Formula  Symmetry  Case  Theory  Remark  Activation energy for Si-vacancy-mediated diffusion at equilibrium under Ru-rich conditions, referenced to the most stable site [eV]  Si-rich equilibrium activation enthalpy of diffusion via V_Si, with its most stable site as the zero of energy [eV]
ruthenium monosilicide (RuSi)  Pm-3m  Hf dissolved, chemical-potential range limited by precipitation of the pure elements or by vacancies forming spontaneously, without other compounds as competing phases  r2SCAN  this method missed its lab check  3.98  4.25